Compound & Symmetry & System & Functional & Remark & Result \\
\hline
lithium niobite (LiNbO2) & - & - & PBEsol & - & orientationally averaged effective hole mass (harmonic average) 0.635 mₑ \\
ordered Sn0.5Si0.5O2 & P21, monoclinic & - & RPBE+D3 & doubtful & orientationally averaged effective hole mass (harmonic average) 5.291 mₑ \\
Li2GeS3 & Cc, monoclinic & +2.25% shear deformation between [001] and [010] & LDA & doubtful & orientationally averaged effective hole mass (harmonic average) 0.764 mₑ \\
Lu3AlO6 & Pm, monoclinic & - & LAK & doubtful & orientationally averaged effective hole mass (harmonic average) 1.419 mₑ \\
Y3Sc3GaN7 & R3m & - & SCAN & - & orientationally averaged effective hole mass (harmonic average) 0.527 mₑ \\
MgCdPb2O4 & Pm & - & r2SCAN & doubtful & orientationally averaged effective hole mass (harmonic average) 2.571 mₑ \\
KTaO3 & Pm-3m & -1.2% biaxial strain in the (001) plane & SCAN & doubtful & orientationally averaged effective hole mass (harmonic average) 1.452 mₑ \\
MgSn2ZnO4 & P4mm & on the lattice of CdSn2ZnO4 & PBE+D3(BJ) & doubtful & orientationally averaged effective hole mass (harmonic average) 1.086 mₑ \\
ZrO2 & P42/nmc & -4.5% biaxial strain in the (100) plane, other dimensions held & PBE & doubtful & orientationally averaged effective hole mass (harmonic average) 1.047 mₑ \\
LiLaSb2O7 & I-4m2, tetragonal & - & PBEsol & - & orientationally averaged effective hole mass (harmonic average) 4.519 mₑ \\
HfZrO4 & P21/m & -1% uniaxial strain along [100] & LDA & doubtful & orientationally averaged effective hole mass (harmonic average) 1.832 mₑ \\
InAu7O4 & C2/m, monoclinic & - & TPSS & doubtful & orientationally averaged effective hole mass (harmonic average) 0.982 mₑ \\
La3YO6 & R-3, rhombohedral & (0001) biaxial strain, ε = -2% & LDA & doubtful & orientationally averaged effective hole mass (harmonic average) 4.205 mₑ \\
Al4PAs2Sb & Pm & - & WC & - & orientationally averaged effective hole mass (harmonic average) 0.277 mₑ \\
cubic NaMgF3 & - & - & PBE+D3(BJ) & doubtful & orientationally averaged effective hole mass (harmonic average) 2.680 mₑ \\
BaCaTi2O6 & P4/mmm & -0.8% uniaxial strain along [110] & r2SCAN & doubtful & orientationally averaged effective hole mass (harmonic average) 1.229 mₑ \\
NaAgClBr & R3m, rhombohedral & - & PBE+D3 & - & orientationally averaged effective hole mass (harmonic average) 1.219 mₑ; VRH shear modulus G 9.18 GPa; aggregate Young's modulus Y (VRH) 25.02 GPa; elastic tensor component C11 42.35 GPa; elastic tensor component C12 24.02 GPa \\
InBN2 & Pmmn, orthorhombic & - & LDA & - & orientationally averaged effective hole mass (harmonic average) 0.313 mₑ \\
Hf3SnS8 & P-3m1 & - & rev-vdW-DF2 & - & orientationally averaged effective hole mass (harmonic average) 0.782 mₑ \\
cubic PbTiO3 & Pm-3m & at 12 GPa & LDA & - & orientationally averaged effective hole mass (harmonic average) 0.396 mₑ \\
ScIn3Ga2P6 & Cm, monoclinic & - & LDA & - & orientationally averaged effective hole mass (harmonic average) 0.235 mₑ \\
YScO3 & P2/m, monoclinic & (001) biaxial strain, ε = +0.5% & LDA & - & orientationally averaged effective hole mass (harmonic average) 0.874 mₑ \\
ordered GeS0.5Se0.5 & - & 2D sheet & PBE & - & orientationally averaged effective hole mass (harmonic average) 0.333 mₑ; mean 2D Young's modulus 19.97 N/m \\
PbZrO2Se & P4/mmm & - & LDA & - & orientationally averaged effective hole mass (harmonic average) 0.170 mₑ \\